LuNi₄C₄ (P4₂/n, tetragonal) / GGA-PBE / largest spin moment on one atom: 0.000 μB
Li₄MgZnSiGeO₈ (Pm, monoclinic), under 6 GPa pressure / GGA-PBEsol / longest distance from Ge to its first shell of neighbours: 1.764 Å / change in volume: -5.696 %
LuYIr6B4 (P6/mmm) / PET-OMAD-S (machine-learned potential) (remark: without LO-TO splitting) / highest zone-center phonon frequency: 737 cm-1
GaAlAs₂ (P3m1, trigonal), under biaxial strain of -1.5% in the (0001) plane / GGA-PBEsol / volume: 22.5 Å³/atom